First-principles data

HSE06 run on Ag-In-Sn compound Ag5In2Sn2 [No. 2], (010) slab, 10.1 Å thick finished: calculated band gap Eg = 0.00 eV